According to RPBE//r2SCAN+rVV10, the reaction N-H* + Zr(MeCp)2Me(OMe) → N-Zr(MeCp)2(OMe)* + CH4 (first ligand exchange) on (0001) surface of β-Si$_3$N$_4$ covered with NH$_2$ (6.0 nm⁻²) and NH (6.0 nm⁻²) (1.50 nm² cell) (remark: not checked against measurements) has an adsorption energy before reaction (negative if bound) of 0.42 eV, a reaction energy (from the separated reactants to the separated products) of 0.50 eV, a reaction energy (from the separated reactants to the separated products, at the best site found) of 0.07 eV, a reaction energy (from the separated reactants to the adsorbed products, before desorption) of 0.61 eV and a desorption energy of the gaseous product of -0.10 eV.
At the HSE06-D3(BJ)//r2SCAN+rVV10 level, the reaction SiCl4(g) → SiCl3* + Cl* (dissociative adsorption) at the two atoms of one dimer (bare Ge and bare Ge) on Cl/Ge(001)-(2×1), Cl-covered everywhere but the reaction site (2.56 nm² cell) (remark: not checked against measurements) shows an adsorption energy before reaction (negative if bound) of -0.77 eV and a reaction energy (from the separated reactants to the product) of -1.52 eV.
At the rev-vdW-DF2//r2SCAN+rVV10 level, the reaction O-Hf(C5H5)(NMe2)2* + H2O → O-Hf(C5H5)(NMe2)(OH)* + HNMe2 (co-reactant's ligand exchange; following O-H* + HfCp(NMe2)3 → O-Hf(C5H5)(NMe2)2* + HNMe2; the grafted Hf is bonded to two O and one OH of the surface) on hydroxylated monoclinic ZrO2(001), with 7.5 bridging OH per nm² (1.07 nm² cell) (remark: not checked against measurements) shows an adsorption energy before reaction (negative if bound) of -0.82 eV, a reaction energy (from the separated reactants to the separated products) of -0.57 eV, a reaction energy (from the separated reactants to the separated products, at the best site found) of -1.18 eV, a reaction energy (from the separated reactants to the adsorbed products, before desorption) of -0.55 eV and a desorption energy of the gaseous product of -0.01 eV.
At the rev-vdW-DF2//r2SCAN+rVV10 level, the etch step CH3F(g) → CH3 (on 3 Ta) + F (on 3 Ta) (CH3F breaking its C-F bond) on clean (110) surface of tantalum (1.23 nm² cell) (remark: not checked against measurements) shows an adsorption energy before reaction (negative if bound) of -0.31 eV and a reaction energy (from the separated reactants to the product) of -3.30 eV.
At the ωB97M-V//r2SCAN+rVV10 level, the reaction Si-H* + AlCl3 → Si-AlCl2* + HCl (ligand exchange on a hydrogen-ended surface) on Si$_{0.5}$Ge$_{0.5}$(100)-(2×1):H surface (one H per dimer atom) (1.22 nm² cell) (remark: not checked against measurements; one random arrangement of the alloy) shows an adsorption energy before reaction (negative if bound) of -0.83 eV, a reaction energy (from the separated reactants to the separated products) of 0.96 eV, a reaction energy (from the separated reactants to the adsorbed products, before desorption) of 0.58 eV and a desorption energy of the gaseous product of 0.38 eV.
At the HSE06-D3(BJ)//r2SCAN+rVV10 level, the ligand transfer F* + AlH(CH3)2 → H* + AlF(CH3)2, which hands H to a top Al atom (originally bonded to 4 F and 2 O) on amorphous AlOF (1.39 nm² cell) (remark: not checked against measurements; one site of one small amorphous model; the starting site has a lower form) shows an adsorption energy before reaction (negative if bound) of -2.01 eV, a reaction energy (from the separated reactants to the adsorbed products, before desorption) of -1.69 eV and a reaction energy (from the separated reactants to the separated products, in the surface's lowest form found) of -0.03 eV.
According to rev-vdW-DF2//r2SCAN+rVV10, the etch step *InF2 + F2(g) → *InF2-F + F (on 1 As and 1 In) (F2 splitting its F-F bond; once the site has reacted with 2 F2) on (110)-oriented InAs with a clean surface (1.57 nm² cell) (remark: not checked against measurements) has an adsorption energy before reaction (negative if bound) of -0.17 eV and a reaction energy (from the separated reactants to the product) of -5.14 eV.
According to RPBE//r2SCAN+rVV10, the reaction H2O → OH* + H* (dissociative adsorption) on bare monoclinic WO3(001) (1.08 nm² cell) (remark: not checked against measurements) has an adsorption energy before reaction (negative if bound) of -0.38 eV, a reaction energy (from the separated reactants to the product) of 0.95 eV and a reaction energy (from the separated reactants to the product, at the best site found) of 0.82 eV.
According to r2SCAN+rVV10, the reaction O-Zr(NMe2)3* + O3 → O-Zr(NMe2)2(NMeCH2-OOOH)* (oxidant's insertion; following O-H* + Zr(NMe2)4 → O-Zr(NMe2)3* + HNMe2; the grafted Zr is bonded to one O and one OH of the surface) on silanol-terminated SiO$_2$(101) in the α-cristobalite structure, α$_{OH}$ = 4.9 OH/nm² (single silanols only) (1.63 nm² cell) (remark: not checked against measurements; an electron probably moves on adsorption; its electronic state is in doubt; the starting surface has a lower form; the surface has already gained unpaired spins) has an adsorption energy before reaction (negative if bound) of -2.08 eV.
At the HSE06-D3(BJ)//r2SCAN+rVV10 level, the reaction O-H* + GaMe2Cl → O-GaMeCl* + CH4 (first ligand exchange) on hydroxylated β-Ga$_2$O$_3$(010) with 5.8 terminal and 5.8 bridging OH/nm² (1.37 nm² cell) (remark: not checked against measurements) shows an adsorption energy before reaction (negative if bound) of -1.60 eV, a reaction energy (from the separated reactants to the separated products) of -1.51 eV, a reaction energy (from the separated reactants to the separated products, at the best site found) of -2.37 eV, a reaction energy (from the separated reactants to the adsorbed products, before desorption) of -1.65 eV and a desorption energy of the gaseous product of 0.14 eV.
According to r2SCAN+rVV10, the etch step (*Si)GeHCl2 + H(g) → *Si• + GeH2Cl2(g) (H• breaking the last Ge-Si back bond, from the Ge side) on H-terminated Si(111) (one H per surface Si atom) (1.15 nm² cell) (remark: not checked against measurements) has an adsorption energy before reaction (negative if bound) of -0.05 eV and a reaction energy (from the separated reactants to the separated products) of -0.66 eV.
According to RPBE//r2SCAN+rVV10, the reaction O-H* + AlMe2Cl → O-AlMe2* + HCl (first ligand exchange) on hydroxylated α-Al2O3(0001), with 15.3 bridging OH per nm² (1.37 nm² cell) (remark: not checked against measurements) has an adsorption energy before reaction (negative if bound) of -0.65 eV, a reaction energy (from the separated reactants to the separated products) of 0.51 eV, a reaction energy (from the separated reactants to the separated products, at the best site found) of 0.15 eV, a reaction energy (from the separated reactants to the adsorbed products, before desorption) of 0.40 eV and a desorption energy of the gaseous product of 0.11 eV.